Computed values

Hg1 S2 Zn1 (Cm), substitutional iron on the zinc site (Fe_Zn), site 2a at 0.49 0 0.48 by HSE => transition level above valence band (+1/0) 0.48 eV, transition level below conduction band (+1/0) 1.04 eV
Ba2 Li1 N4 Re1 (P2_1/m), substitutional carbon on the nitrogen site (C_N), site 2e at 0.38 0.25 0.63 by r²SCAN with HSE06 band edges => transition level above valence band (0/-1) 1.29 eV, transition level below conduction band (0/-1) 1.53 eV
HfZrO4 (hafnium zirconate) (Pc), lanthanum-aluminum pair (La_Hf–Al_Zr), an ordered alloy by r²SCAN (remark: the host may rearrange around Al_Zr–La_Hf(0)) => metastable transition level above valence band (0/-1) 0.83 eV
Ag1 Sc1 Se2 (P-3m1), substitutional nitrogen on the selenium site (N_Se) by HSE => transition level above valence band (0/-1) 0.01 eV, transition level below conduction band (0/-1) 1.51 eV
Ca3 N3 V1 (Cmcm), substitutional oxygen on the nitrogen site (O_N), site 8g at 0.19 0.62 0.25 by r²SCAN with HSE06 band edges => emission width at 300 K (hole capture at charge 0) 0.46 eV
HfZr3O8 (P1), interstitial Hf by r²SCAN with HSE06 band edges (remark: further charges may be stable) => transition level above valence band (+4/+2) 3.67 eV, transition level below conduction band (+4/+2) 1.87 eV, transition level above valence band (+2/+1) 4.00 eV, transition level below conduction band (+2/+1) 1.54 eV, transition level above valence band (+1/0) 4.16 eV, transition level below conduction band (+1/0) 1.38 eV
KAu(SO4)2 (C2/c), (110) surface, ending in K over 2 O by r²SCAN => tensile surface stress averaged over directions 0.2 N/m
CsNiBr3 (cesium nickel tribromide) (P6_3/mmc), (10-11) face, terminated by 0.5 Br (out of 2 Br) over a half-occupied layer of Ni, 1.5 Br (out of 2 Br) and CsBr, from the bulk band edges by HSE => electron affinity 3.78 eV